With HSE, we obtain for a W_Hf center in o-hafnia (space group Pca21, #29) (net spin 1 μB at charge -3 and 0 μB at charge -4) (remark: such energies were too low in their lab check) a vertical optical transition energy for electron ionization at q = -4 of 1.84 eV and a vertical emission energy for radiative capture of a hole by the defect in charge state -4 of 4.25 eV.

With DD-r2SCAN, we obtain for Bi on Zr's site in monoclinic ZrO2 (space group P21/c) (net spin 1 μB at charge 0 and 0 μB at charge -1) (remark: one charge is never the lowest (negative U); such barriers missed their lab check, and real ones can be far lower) a classical thermal barrier for electron capture from the 1D configuration-coordinate model, starting charge state 0 of 1.94 eV and a Marcus electron-capture barrier, q = 0 of 2.17 eV.

With r²SCAN, we obtain for cadmium-doped GaSb (F-43m) with a dopant concentration of 5.5×10²⁰ atoms/cm³ (3.12% of the gallium replaced) (periodic array of neutral dopants, at the undoped r2SCAN+rVV10 lattice, no spin-orbit coupling) (remark: not checked against measurements) a doped-to-undoped band velocity ratio at the Fermi surface, corrected for supercell band folding of 0.99, a Fermi-surface spectral weight of the unfolded band of 91 %, a Cd character of the band at the Fermi surface of 2.2 % and a wavefunction weight of the undoped band on the replaced atom at k_F of 0.7 %.

Calculations on Tc at the Ga position in InGaZnO4 (space group P2/m) (Ga and Zn ordered in rows, charge 0, spin 2, about Cs symmetry, nucleus: Ga with 5 O at 1.91 to 2.02 Å, 3.15 Å from the atom with the most spin) with r2SCAN on HSE06 geometries (remark: the isotropic part lacks core polarization; in a test radical the isotropic part was over 25% off the all-electron value) yield a Fermi contact term for ⁶⁹Ga of 29.3 MHz and a b(⁶⁹Ga) (axial hf term, A∥ = a + 2b) of 0.93 MHz.